| formula | space group | case | functional | H2O adsorption energy (ΔE_ads) at a cationic metal or metalloid center [eV] | NH3 adsorption energy (ΔE_ads) at a cationic metal or metalloid center [eV] |
|---|---|---|---|---|---|
| ZnFe2(SeO4)4 | P-1 | (001) surface, on: cation | r2SCAN+U | -0.98 | -1.42 |